Computed values

CoRuLaB₂ (I4̄m2) / BLYP / theoretical bandgap energy: 0.0 eV